Simulation summary

Within HISS, Fe2Pt (Cmmm) (remark: doubtful: it relaxed to a cell whose proportions differ from the given one's by over 8%) is found to have a density of states within about 0.2 eV of the Fermi level of 0.339 states/eV per atom, a spin polarisation near the Fermi level of -47.53 % and a largest spin moment on one atom of 3.478 μB.